Computed values

With HSEsol, we obtain for ordered Si0.5Sn0.5 [#216] a theoretical band gap of 1.04 eV.

Calculations on zinc-blende HgSe [F-43m] (+1.2% biaxial strain in the (111) plane) with Stillinger-Weber (force field) yield an energy relative to the unstrained cell of 2.140 meV/atom and a mean in-plane stress, positive in tension of 1.005 GPa.

With WC, we obtain for a 2D slab of ordered Zr0.5Hf0.5SeTe (at the lattice parameters of ZrTiSe2Te2) (remark: doubtful) a density of states within about 0.2 eV of the Fermi level of 0.238 states/eV per atom.

Calculations on Y3Ga2Al3N8 (yttrium gallium aluminum nitride) [#156] with PBEsol yield a theoretical band gap of 1.43 eV.

Calculations on a sheet of SnO2 with PBE yield a mean in-plane Young's modulus of the sheet of 117.3 N/m.

With PBE, we obtain for wurtzite SiGe [P63mc] (remark: doubtful: it includes the strain energy of another functional's geometry) an energy relative to the R3 structure of 4.66 meV/atom.

Calculations on CuLaOTe [P4/nmm] with PBEsol yield a formation energy of -1.94 eV/atom.

With GW (G0W0@LDA), we obtain for rutile MgF2 [P42/mnm] (-1.2% biaxial strain in the (001) plane) a theoretical band gap of 11.86 eV. Measurements on unstrained MgF2 (P42/mnm) find a band gap of 12.0 eV.